DFT results

DFT-PBEsol run on MoTe4Br, ultrathin sheet, uniaxially strained in-plane by +2%, normal to a shortest lattice vector, remaining dimensions unchanged finished: strain-induced change in total energy = -0.310 meV atom⁻¹, uniaxial stress as force per unit width (positive for tension) = 0.076 N/m
DFT-PBE run on marcasite-type ruthenium diantimonide, +2.4% biaxial (001) strain at constant perpendicular cell length finished: strain-induced change in total energy = 23.68 meV atom⁻¹, average in-plane stress (tensile positive) = 6.871 GPa
PET-OMAD-S (machine-learned potential) run on Al4Ti8CN3 (P2/m, #10), biaxial ε∥ = +2%, (001) plane finished: strain-induced change in total energy = 9.425 meV atom⁻¹, average in-plane stress (tensile positive) = 5.669 GPa
DFT-PBE run on Al2YLaO6 (R32, #155), [0001] axis strained uniaxially by -2% finished: strain-induced change in total energy = 4.665 meV atom⁻¹, uniaxial stress (tension positive) = -6.830 GPa
vdW-DF-cx run on Cs3Cl2Br (Immm, #71), [100] axis strained uniaxially by -2.4% finished: strain-induced change in total energy = 0.831 meV atom⁻¹, uniaxial stress (tension positive) = -0.249 GPa
PET-MAD-S 1.6 (machine-learned potential) run on Mg5Se2Te3 (C2/m, #12), +2.25% shear deformation between [100] and [010] finished: strain-induced change in total energy = 1.216 meV atom⁻¹, σ_shear = 0.747 GPa
DFT-PBEsol run on 312 MAX phase Ti3C2Ge, +1.6% biaxial (0001) strain at constant perpendicular cell length finished: strain-induced change in total energy = 7.351 meV atom⁻¹, average in-plane stress (tensile positive) = 7.150 GPa
MACE-MPA-0 (machine-learned potential) run on Fe2Ni3 (R-3m), +1.5% biaxial strain in the (0001) plane finished: strain-induced change in total energy = 5.599 meV atom⁻¹, average in-plane stress (tensile positive) = 5.044 GPa
SevenNet-l3i5 (machine-learned potential) run on AlGa4As3Sb2 (Cm, #8), biaxial ε∥ = +1.6%, (001) plane finished: strain-induced change in total energy = 3.454 meV atom⁻¹, average in-plane stress (tensile positive) = 1.308 GPa
DFT-PBE run on SnSi3Ge4 (Cm), -0.8% biaxial strain in the (001) plane finished: strain-induced change in total energy = 1.525 meV atom⁻¹, average in-plane stress (tensile positive) = -1.218 GPa
DFT-PBEsol run on Zn2Hg3Cd3Se8 (Cmm2, #35), +2.4% biaxial (001) strain at constant perpendicular cell length (remark: doubtful) finished: strain-induced change in total energy = 10.27 meV atom⁻¹
MACE-MPA-0 (machine-learned potential) run on TiO2 (Fd-3m), +2.4% biaxial strain in the (001) plane, other dimensions held finished: strain-induced change in total energy = 14.74 meV atom⁻¹, average in-plane stress (tensile positive) = 3.814 GPa
DFT-PBEsol run on FeCo (Cmm2, #35), biaxial ε∥ = +4.5%, (010) plane (remark: doubtful) finished: strain-induced change in total energy = 47.92 meV atom⁻¹
PET-MAD-S 1.6 (machine-learned potential) run on Ti8N5 (P-4m2), -0.75% biaxial strain in the (100) plane finished: strain-induced change in total energy = 1.842 meV atom⁻¹, average in-plane stress (tensile positive) = -3.415 GPa
PET-MAD-S 1.6 (machine-learned potential) run on VGaC2 (P3m1, #156), biaxial ε∥ = +3.6%, (0001) plane finished: strain-induced change in total energy = 34.17 meV atom⁻¹, average in-plane stress (tensile positive) = 12.32 GPa
MACE-MPA-0 (machine-learned potential) run on Cu9Ni (P-6m2, #187), [11-20] axis strained uniaxially by +1% finished: strain-induced change in total energy = 0.467 meV atom⁻¹, uniaxial stress (tension positive) = 1.228 GPa
SevenNet-l3i5 (machine-learned potential) run on AlFe3O6 (R3, #146), [0001] axis strained uniaxially by -1.6% finished: strain-induced change in total energy = 1.830 meV atom⁻¹, uniaxial stress (tension positive) = -3.565 GPa
DFT (LDA) run on Cd6S3Se2Te (Cm, #8), [100] axis strained uniaxially by -0.5% finished: strain-induced change in total energy = 0.117 meV atom⁻¹, uniaxial stress (tension positive) = -0.238 GPa
PET-OMAD-S (machine-learned potential) run on CuH2AsO4 (Pna2_1, #33), [010] axis strained uniaxially by -1% finished: strain-induced change in total energy = 0.138 meV atom⁻¹, uniaxial stress (tension positive) = -0.351 GPa
PET-OMAD-S (machine-learned potential) run on Co6ZrGe6 (P6/mmm, #191), +6.75% shear deformation between [0001] and [1-100] finished: strain-induced change in total energy = 14.24 meV atom⁻¹, σ_shear = 5.273 GPa
DFT-PBE run on NiSiN2 (P3m1, #156), +3% shear deformation between [11-20] and [0001] (remark: doubtful: it includes the strain energy of another functional's geometry) finished: strain-induced change in total energy = 1.787 meV atom⁻¹
PET-OMAD-S+D3(BJ) (machine-learned potential) run on PtZrS4 (P2/m, #10), biaxial ε∥ = -0.75%, (100) plane finished: strain-induced change in total energy = 0.819 meV atom⁻¹, average in-plane stress (tensile positive) = -1.001 GPa
DFT-PBE run on K2ClBr (R-3m, #166), biaxial ε∥ = -1.6%, (0001) plane finished: strain-induced change in total energy = 1.419 meV atom⁻¹, average in-plane stress (tensile positive) = -0.388 GPa
PBE+D3 run on Sb2Se2Te (R3m, #160), biaxial ε∥ = -2%, (0001) plane finished: strain-induced change in total energy = 6.248 meV atom⁻¹, average in-plane stress (tensile positive) = -1.760 GPa
PBE+D3(BJ) run on Nb2S2TeSe (R3m, #160), biaxial ε∥ = -1.5%, (0001) plane (remark: doubtful) finished: strain-induced change in total energy = 7.058 meV atom⁻¹
DFT (r2SCAN) run on alpha-MgLiP, uniaxial strain ∥ [110]: +1%, transverse dimensions constant finished: strain-induced change in total energy = 0.657 meV atom⁻¹, uniaxial stress (tension positive) = 1.181 GPa
PET-OMat-S+D3(BJ) (machine-learned potential) run on Sn2TiSe6, ultrathin sheet, uniaxial Δa/a0 = +1.5%, with a the shortest lattice vector finished: strain-induced change in total energy = 1.498 meV atom⁻¹, uniaxial stress as force per unit width (positive for tension) = 0.783 N/m
DFT-PBE run on Cd2STe (P-4m2, #115), +1.5% biaxial (110) strain at constant perpendicular cell length finished: strain-induced change in total energy = 3.100 meV atom⁻¹, average in-plane stress (tensile positive) = 1.284 GPa
PET-OMat-S (machine-learned potential) run on HfMoSi2C4 (P3m1), -3% biaxial strain in the (0001) plane, other dimensions held finished: strain-induced change in total energy = 31.57 meV atom⁻¹, average in-plane stress (tensile positive) = -14.36 GPa
GFN1-xTB (tight binding) run on Al4PAs2Sb (Pmm2), +1.6% uniaxial strain along [100] finished: strain-induced change in total energy = 1.378 meV atom⁻¹, uniaxial stress (tension positive) = 1.224 GPa
CHGNet 0.3.0 (machine-learned potential) run on IrPt3Si4 (Pm), +1.5% shear strain between [001] and [010] finished: strain-induced change in total energy = -3.020 meV atom⁻¹, σ_shear = -0.014 GPa
MACE-MPA-0 (machine-learned potential) run on AlGaTi2 (P4/mmm, #123), [110] axis strained uniaxially by +4.5% finished: strain-induced change in total energy = 11.45 meV atom⁻¹, uniaxial stress (tension positive) = 5.189 GPa